Calculated properties

| Compound | Symmetry | System | experiment | Theory | Result |
|---|---|---|---|---|---|
| SnF₂ (stannous fluoride) | Pbcn | - | - | DFT-HSE06 | computed band-gap energy 4.01 eV |
| KSr2Ca2N2ClF2 | R3m | - | - | DFT-r2SCAN | atomic volume 18.9 Å3/atom |
| KGaO₂ (potassium metagallate) | I4̄2d | - | KGaO2 (Pbca): density = 3.78 g/cm³ | DFT-r2SCAN | ρ_calc 3.89 g/cm3; decomposition energy (negative if stable) -127 meV per atom; cohesive energy of the solid 4.39 eV/atom |
| ZrIn | P4/mmm | - | - | DFT-r2SCAN | computed band-gap energy 0.00 eV |
| AgSb₂O₆ | C2/c | - | - | DFT-HSE06 | computed min. direct gap 2.00 eV |
| MgAl₆GeN₈ | P2₁ | - | - | HSEsol | net magnetization 0.00 μ_B/atom |
| ThTe₃ (thorium tritelluride) | P2₁/m | - | - | r2SCAN+D4 | G-modulus 13 GPa; E 34 GPa |
| MnFeNi₄Rh₂ | I4/mmm | neutral nickel vacancy (VNi), Ni-rich | - | DFT-r2SCAN | formation energy 1.89 eV |
| In₃SbAsP | Cm | - | - | r2SCAN+rVV10 | ρ_calc 5.42 g/cm3; decomposition energy (negative if stable) 22 meV per atom; cohesive energy of the solid 3.17 eV/atom |
| Mo5Al22 | Fdd2 | - | - | DFT-r2SCAN | heat of formation -0.28 eV/atom |
| Ti₂Sb₃Se₂S₂ | P1̄ | - | - | r2SCAN+D4 | net magnetization 0.00 μ_B/atom |
| Li₈Cu₆Te₇ | R3 | - | - | r2SCAN+rVV10 | ρ_calc 5.57 g/cm3; cohesive energy of the solid 3.29 eV/atom |